DFT results

[DFT-PBEsol] indium at the Σ5 (001) twist grain boundary in body-centered cubic molybdenum, area per solute atom of 0.99 nm² (remark: only its sign in r2SCAN was checked against measurements): solute-induced change in the work of separation per solute atom in the Rice-Wang model, lowest-energy site on either fracture surface (negative = embrittling) = -2.07 eV
[DFT-PBEsol] Zr segregant at the coincidence interface between Mo(110) and β-Si3N4(0001), solute coverage 1 atom per 1.05 nm², 15:2 coincidence cell, 19.5° rotation, Si3N4 strained 3.6% and 1.5% (remark: the same calculation in r2SCAN missed its lab check; an idealized interface, with no sites tried inside the Si3N4; the fracture surfaces are metastable; the parted face has a broken bond, near which the guest sits; includes a transfer of charge that parted faces wouldn't have): Rice-Wang embrittlement energy per solute atom, signed negative for embrittlers and positive for cohesion enhancers, solute ending up on the Si3N4 fracture surface = -1.72 eV
[RPBE] Li solute atom at a CSL interface of Cu(111) and Ru(0001), 0.72 nm² of interface per solute atom, supercell with 13:12 surface cells, rotation angle 16.1°, in-plane strains in Ru of -2.7% and -2.7% (remark: the same calculation in r2SCAN missed its lab check; an idealized interface, with no sites tried inside the Ru; the conductor would break within itself first): Rice-Wang embrittlement energy per solute atom, signed negative for embrittlers and positive for cohesion enhancers, solute ending up on the Cu fracture surface = -0.26 eV
[RPBE] phosphorus at the coherent Ir(111)//Ru(0001) interphase boundary, 0.77 nm² of interface per solute atom, supercell with 1:1 surface cells, rotation angle 0°, in-plane strains in Ru of 0.5% and 0.5% (remark: the same calculation in r2SCAN missed its lab check; an idealized interface, with no sites tried inside the Ru; the conductor would break within itself first): Rice-Wang embrittlement energy per solute atom, signed negative for embrittlers and positive for cohesion enhancers, solute ending up on the Ir fracture surface = -3.25 eV
[DFT-PBEsol] Ag at the coincidence interface of Mo(110) with TiN(001), one solute atom per 0.84 nm², matched at 12:10 surface cells, rotated by 26.2°, TiN strained by -1.9% and -4.1% (remark: the same calculation in r2SCAN missed its lab check; an idealized interface, with no sites tried inside the TiN; the fracture surfaces are metastable): Rice-Wang embrittlement energy per solute atom, signed negative for embrittlers and positive for cohesion enhancers, solute ending up on the Mo fracture surface = -1.23 eV
[RPBE] Zn_Ti at the (113) twin boundary in C54 TiSi2, 0.72 nm² of boundary area per solute atom, cell axes in order of increasing length a, b, c (remark: not checked against measurements; the fracture surfaces are metastable): change in ideal work of separation per segregant atom, Rice-Wang thermodynamic model, segregant remaining at its as-fractured site (negative if embrittling) = -0.61 eV
[DFT-PBEsol] interstitial H at the Σ5 (310)[001] symmetric tilt grain boundary in CsCl-type IrAl, one solute atom per 0.85 nm² (remark: not checked against measurements; on the faces it's nearly two separate defects): solute-induced change in the work of separation per solute atom in the Rice-Wang model, lowest-energy site on either fracture surface (negative = embrittling) = -0.97 eV
[rev-vdW-DF2] Mn at the coincidence interface of Ru(0001) with two sheets of graphene, one solute atom per 0.82 nm², matched at 13:16 surface cells, rotated by 13.9°, graphene strained by -1% and -1% (remark: the same calculation in r2SCAN missed its lab check; an idealized interface, with no sites tried inside the graphene): Rice-Wang embrittlement energy per solute atom, signed negative for embrittlers and positive for cohesion enhancers, solute ending up on the Ru fracture surface = 0.10 eV
[DFT (r2SCAN)] Ta substituting for Si at the coincidence interface of tetragonal MoSi2(110) with Ti-terminated TiN(111), one solute atom per 0.71 nm², matched at 4:9 surface cells, rotated by 0.1°, TiN strained by 0.9% and 0.6% (remark: this method missed its lab check; an idealized interface, with no sites tried inside the TiN; the conductor would break within itself first): Rice-Wang embrittlement energy per solute atom, signed negative for embrittlers and positive for cohesion enhancers, solute ending up on the TiN fracture surface = 1.98 eV, W_sep(segregated) − W_sep(clean) per unit area, solute on the TiN fracture surface = 0.45 J/m²
[RPBE] Si-site Cu at the commensurate B20 CoSi(001)/TiN(111) heterointerface, Ti-terminated on the TiN side, solute coverage 1 atom per 1.15 nm², 6:15 coincidence cell, 0° rotation, TiN strained 1.5% and -2.4% (remark: the same calculation in r2SCAN missed its lab check; an idealized interface, with no sites tried inside the TiN; the interface was relaxed in a higher electronic state; the conductor would break within itself first): Rice-Wang embrittlement energy per solute atom, signed negative for embrittlers and positive for cohesion enhancers, solute ending up on the TiN fracture surface = 1.06 eV
[DFT (r2SCAN)] W solute atom at a CSL interface of Rh(111) and Ti(0001), 1.00 nm² of interface per solute atom, supercell with 16:13 surface cells, rotation angle 13.9°, in-plane strains in Ti of 1.6% and 1.6% (remark: this method missed its lab check; an idealized interface, with no sites tried inside the Ti; the conductor would break within itself first): Rice-Wang embrittlement energy per solute atom, signed negative for embrittlers and positive for cohesion enhancers, solute ending up on the Ti fracture surface = 3.54 eV, change in work of separation per area for cleavage that leaves the solute on titanium = 0.57 J/m²
[DFT-PBEsol] Ta solute at the Σ9 (111)/(-1-15)[1-10] asymmetric tilt GB in fcc Cu, area per solute atom of 1.00 nm² (remark: only its sign in r2SCAN was checked against measurements): solute-induced change in the work of separation per solute atom in the Rice-Wang model, lowest-energy site on either fracture surface (negative = embrittling) = 0.27 eV
[RPBE] Cu substituting for W at the coincidence interface of tetragonal WSi2(110) with Ta-terminated WC-type TaN(0001), one solute atom per 0.71 nm², matched at 4:9 surface cells, rotated by 0.2°, TaN strained by 3.1% and 2.3% (remark: the same calculation in r2SCAN missed its lab check; an idealized interface, with no sites tried inside the TaN; the conductor would break within itself first): Rice-Wang embrittlement energy per solute atom, signed negative for embrittlers and positive for cohesion enhancers, solute ending up on the TaN fracture surface = 0.08 eV
[RPBE] tungsten substituted for aluminum at the coincidence-site-lattice (CSL) interface of Al3Sc(111) and Ru(0001), 0.87 nm² of interface per solute atom, supercell with 3:13 surface cells, rotation angle 16.1°, in-plane strains in Ru of 2.7% and 2.7% (remark: the same calculation in r2SCAN missed its lab check; an idealized interface, with no sites tried inside the Ru; the conductor would break within itself first): Rice-Wang embrittlement energy per solute atom, signed negative for embrittlers and positive for cohesion enhancers, solute ending up on the Al3Sc fracture surface = 0.31 eV
[DFT (r2SCAN)] Ag solute atom at a CSL interface of Cu(111) and W(110), 1.11 nm² of interface per solute atom, supercell with 10:8 surface cells, rotation angle 5.3°, in-plane strains in W of -0.3% and -2.3% (remark: this method missed its lab check; an idealized interface, with no sites tried inside the W; the conductor would break within itself first): Rice-Wang embrittlement energy per solute atom, signed negative for embrittlers and positive for cohesion enhancers, solute ending up on the Cu fracture surface = -0.53 eV, change in work of separation per area for cleavage that leaves the solute on copper = -0.08 J/m²
[RPBE+D4] H at the coherent interface of Cu(111) with two sheets of h-BN, one solute atom per 0.66 nm², matched at 1:1 surface cells, rotated by 0°, BN strained by 0.7% and 0.7% (remark: the same calculation in r2SCAN missed its lab check; an idealized interface, with no sites tried inside the BN; includes a transfer of charge that parted faces wouldn't have): Rice-Wang embrittlement energy per solute atom, signed negative for embrittlers and positive for cohesion enhancers, solute ending up on the BN fracture surface = 2.10 eV